DFT results

TiY3O in Pm-3m / PBEsol+SOC (remark: doubtful: the run may have ended in a false, metastable or unconverged electronic or spin state) / density of states within about 0.2 eV of the Fermi level 1.503 states/eV per atom / largest spin moment on one atom 0.002 μB
MoPt2-type Pt2W, at 4 GPa / v2-sregTM / density of states within about 0.2 eV of the Fermi level 0.551 states/eV per atom / mean Fermi velocity 5.654 10⁵ m/s
Ru3CuNi2Pt2 in Fmmm, +1% biaxial strain in the (001) plane / MS-B86bl / density of states within about 0.2 eV of the Fermi level 1.488 states/eV per atom
ZnInCd3 in Cm, on the lattice of ZnInGa3 / HSE06 / density of states within about 0.2 eV of the Fermi level 0.385 states/eV per atom
MgLu3O in Pm-3m / HSE06 (remark: doubtful) / density of states within about 0.2 eV of the Fermi level 0.391 states/eV per atom
Mo2TaTi in F-43m / BEEF-vdW / density of states within about 0.2 eV of the Fermi level 1.158 states/eV per atom / mean Fermi velocity 4.994 10⁵ m/s / shear modulus (Hill average) 64.93 GPa / Young's modulus (Hill average) 175.8 GPa / elastic constant C11 303.6 GPa / elastic constant C12 148.0 GPa
Pt5Ta in C2/m / HSE06 / density of states within about 0.2 eV of the Fermi level 0.429 states/eV per atom
Zr4B2TeSe in P-6m2 / N12 / density of states within about 0.2 eV of the Fermi level 0.512 states/eV per atom